DFT results

LAK on r²SCAN geometries run on GaSb:Al (F-43m, N_Al = 5.5×10²⁰ cm⁻³, 3.12% of Ga sites), non-SOC calculation, ordered array of charge-neutral dopants, undoped r2SCAN+rVV10 cell parameters (remark: the same calculation in HSE06 missed its lab check) finished: calculated change in the gap between the host-like VBM and CBM on doping = 0.046 eV
LAK on r²SCAN+rVV10 geometries run on 2H-MoTe2 (space group P63/mmc) with C replacing 2.08% of the Te atoms (5.4×10²⁰ cm⁻³), layered crystal in bulk form, neutral dopant superlattice, r2SCAN+rVV10 cell parameters of the undoped host, SOC excluded (remark: not checked against measurements; other states lie between the host-like edges) finished: calculated change in the gap between the host-like VBM and CBM on doping = 0.091 eV
HSE06 on r²SCAN geometries run on GaAlAs2 (P-4m2) at a substitutional Be doping level of 1.4×10²¹/cm³ (12.5% of Al positions), chemically ordered alloy, periodic neutral impurities, r2SCAN lattice of the undoped host, spin-orbit coupling neglected (remark: this method missed its lab check) finished: calculated change in the gap between the host-like VBM and CBM on doping = -0.096 eV
LAK on r²SCAN geometries run on ZnTe:Na (F-43m, N_Na = 5.6×10²⁰ cm⁻³, 3.12% of Zn sites), non-SOC calculation, ordered array of charge-neutral dopants, undoped r2SCAN+rVV10 cell parameters (remark: the same calculation in HSE06 missed its lab check) finished: calculated change in the gap between the host-like VBM and CBM on doping = -0.021 eV